First-principles data

| crystal | space group | system | theory | remark | result |
|---|---|---|---|---|---|
| IrIn$_{3}$ intermetallic | Pnma | (110) surface, 11.1 Å thick film | DFT-HSE06 | - | density of states within about 0.2 eV of the Fermi level 0.315 states/eV per atom |
| Au$_{2}$Ag$_{3}$ intermetallic | C2/m | - | r2SCAN+SOC | - | density of states within about 0.2 eV of the Fermi level 0.254 states/eV per atom |
| SrRh$_{2}$As$_{2}$ (strontium rhodium arsenide) | I4/mmm | (100) surface, 8.1 Å thick film | r2SCAN+SOC | - | density of states within about 0.2 eV of the Fermi level 0.335 states/eV per atom |
| Sc$_{3}$Te$_{2}$S$_{2}$ | C2/m | (110) surface, 10.7 Å thick film | DFT-HSE06 | - | density of states within about 0.2 eV of the Fermi level 0.194 states/eV per atom |
| Zr$_{3}$Ir$_{2}$PdAl$_{3}$ intermetallic | P$\bar{6}$2m | - | BEEF-vdW | - | density of states within about 0.2 eV of the Fermi level 0.427 states/eV per atom |
| CoPt$_{4}$Cu$_{5}$ intermetallic | P$\bar{1}$ | (100) surface, 8.5 Å thick film | DFT-r2SCAN | - | density of states within about 0.2 eV of the Fermi level 0.548 states/eV per atom; spin polarisation near the Fermi level -20.44 %; largest spin moment on one atom 2.273 μB |
| V$_{2}$CoPd intermetallic | P4/mmm | (110) surface, 7.4 Å thick film | DFT-r2SCAN | - | density of states within about 0.2 eV of the Fermi level 1.002 states/eV per atom |
| Nb$_{4}$NiP (niobium nickel phosphide) | P4/mcc | (101) surface, 7.7 Å thick film | DFT-HSE06 | - | density of states within about 0.2 eV of the Fermi level 0.692 states/eV per atom |
| TaMoSe$_{4}$ (tantalum molybdenum selenide) | Pmma | 2D sheet, N = 4 layers | HSE06+D3(BJ) | - | density of states within about 0.2 eV of the Fermi level 0.394 states/eV per atom |
| BaZnGa intermetallic | P6$_{3}$/mmc | (11$\bar{2}$0) surface, 6.5 Å thick film | r2SCAN+SOC | doubtful | density of states within about 0.2 eV of the Fermi level 0.654 states/eV per atom |
| Fe2Ir | C2/m | (110) surface, 7.9 Å film | DFT (LDA) | - | density of states within about 0.2 eV of the Fermi level 1.327 states/eV per atom; spin polarisation near the Fermi level -18.39 %; largest spin moment on one atom 3.093 μB |
| Hf$_{5}$Zn intermetallic | P4/mmm | - | DFT-HSE06 | - | density of states within about 0.2 eV of the Fermi level 0.820 states/eV per atom |